MgLiAgTiSe4 [I-4, #82]
functional: vdW-DF
bulk modulus: 34 GPa

Ti3NbB4 [Cm, #8]
functional: PBEsol
bulk modulus: 233 GPa

YSi2TaO8 [I-4, #82]
functional: PET-OMAD-S (machine-learned potential)
bulk modulus: 227 GPa

TaMoPt2Al4 [Pmmm, #47]
functional: PBEsol
bulk modulus: 181 GPa

FrCsAgGaCl6 [F-43m, #216]
functional: PBEsol+SOC
bulk modulus: 34 GPa

Nb4VGe [Amm2]
functional: HSE06
remark: doubtful: the cell is unstable against strain in DFT
bulk modulus: 188 GPa

CuPSe [Pmn21, #31]
functional: PBEsol
bulk modulus: 90 GPa

Ti3VC2Sb2 [P3m1, #156]
functional: PET-OMAD-S (machine-learned potential)
bulk modulus: 150 GPa

Cd2Mg2SSe3 [Amm2]
functional: CAM-B3LYP
bulk modulus: 54 GPa

BeCu2GeSe4 [I-42m, #121]
functional: PET-OMAD-S (machine-learned potential)
bulk modulus: 70 GPa

Al2Se5 [I4/m, #87]
functional: PET-OMAD-S (machine-learned potential)
bulk modulus: 25 GPa

PbSi6C [P-42m, #111]
functional: MACE-MPA-0 (machine-learned potential)
remark: doubtful: it relaxed to a cell whose proportions differ from the given one's by over 8%
bulk modulus: 77 GPa

Ti4Ag3Hg [I4/mmm, #139]
functional: MACE-MPA-0 (machine-learned potential)
bulk modulus: 112 GPa

Rb3KN4F2 [Cm, #8]
functional: PET-MAD-S 1.6 (machine-learned potential)
bulk modulus: 23 GPa

Pb3ZnSe4 [P4/mmm, #123]
functional: PBEsol
bulk modulus: 51 GPa

Na2RuI6 [R-3, #148]
functional: rVV10
bulk modulus: 19 GPa

Ta2WRh [Fm-3m]
functional: LDA
bulk modulus: 276 GPa

BiSbO4 [P1]
functional: PBEsol
bulk modulus: 82 GPa

CsRbV2N4 [F-43m, #216]
functional: rev-vdW-DF2
bulk modulus: 108 GPa

BaRaCaWO6 [F-43m, #216]
functional: PBEsol+D3(BJ)
bulk modulus: 131 GPa

Al8As3N5 [I-4m2]
functional: PBEsol
bulk modulus: 123 GPa

NbNiPt [C2/c, #15]
functional: PBEsol
bulk modulus: 245 GPa

Ba3SrO8 [Imm2, #44]
functional: r2SCAN
bulk modulus: 38 GPa

CaRuNiGa2 [I-4m2, #119]
functional: PBEsol
bulk modulus: 95 GPa